Computed values

PBE gives Be₃Cd₄SeTe₆ in Cm (remark: doubtful: it includes the strain energy of another functional's geometry) a formation enthalpy of -0.40 eV atom⁻¹.